Simulation summary

* amorphous germanium-tellurium (43 at.% Ge and 57 at.% Te): r2SCAN+rVV10 (remark: a learned potential made the glass) density ρ 5.506 g/cm³, E-modulus 27.7 GPa, average number of nearest neighbors per atom 2.90, average bond distance 2.715 Å, formation energy per atom 0.0580 eV atom⁻¹
* a-(Hf₀.₆₂Si₀.₃₈)O₂: r2SCAN with HSE06's shift (remark: a learned potential made the glass) calculated Tauc bandgap E_g 5.80 eV, n (λ = 633 nm) 1.866
* amorphous arsenic-sulfur (26 at.% As and 74 at.% S): r2SCAN (remark: a learned potential made the glass) zero-frequency dielectric constant 7.16
* amorphous silicon-tellurium (45 at.% Si and 55 at.% Te): r2SCAN+rVV10 (remark: a learned potential made the glass) density ρ 4.163 g/cm³, E-modulus 23.7 GPa, average number of nearest neighbors per atom 2.90, average bond distance 2.499 Å, formation energy per atom 0.0468 eV atom⁻¹
* amorphous B53Si31Na16 oxide: r2SCAN+rVV10 (remark: a learned potential made the glass) density ρ 2.116 g/cm³, E-modulus 37.0 GPa, average number of nearest neighbors per cation 3.78, average bond distance 1.704 Å, formation energy per atom -2.66 eV atom⁻¹
* a-Al₁₆.₈Ca₁₅.₉Si₁₀.₃O₄₇.₃N₉.₇: r2SCAN+rVV10 (remark: a learned potential made the glass) density ρ 2.938 g/cm³, E-modulus 103 GPa, average number of nearest neighbors per cation 4.83, average bond distance 2.054 Å, formation energy per atom -2.90 eV atom⁻¹
* cobalt-zirconium-iron-boron metallic glass (41 at.% Co, 20 at.% Zr, 15 at.% Fe and 24 at.% B): r2SCAN (remark: a learned potential made the glass) density ρ 7.478 g/cm³, average number of nearest neighbors per atom 11.7, average bond distance 2.537 Å, formation energy per atom -0.166 eV atom⁻¹
* a-In-Zn-Si-Sn-O (cation ratio In:Zn:Si:Sn = 54:34:6:6): r2SCAN+rVV10 (remark: a learned potential made the glass) density ρ 6.213 g/cm³, E-modulus 99.4 GPa, average number of nearest neighbors per cation 5.04, average bond distance 2.076 Å, formation energy per atom -1.80 eV atom⁻¹
* a-Zn-Ga-Al-O (cation ratio Zn:Ga:Al = 72:20:8): r2SCAN+rVV10 (remark: a learned potential made the glass) density ρ 5.254 g/cm³, E-modulus 95.8 GPa, average number of nearest neighbors per cation 4.26, average bond distance 1.950 Å, formation energy per atom -1.80 eV atom⁻¹
* amorphous Sb5S84Se11: r2SCAN+rVV10 (remark: a learned potential made the glass) density ρ 2.455 g/cm³, E-modulus 8.32 GPa, average number of nearest neighbors per atom 2.07, average bond distance 2.158 Å, formation energy per atom 0.0706 eV atom⁻¹
* a-Ti-Nb-O (cation ratio Ti:Nb = 57:43): r2SCAN (remark: a learned potential made the glass) zero-frequency dielectric constant 27.5
* amorphous Y-doped ZrO₂ (7 cation % Y): r2SCAN (remark: a learned potential made the glass) zero-frequency dielectric constant 25.2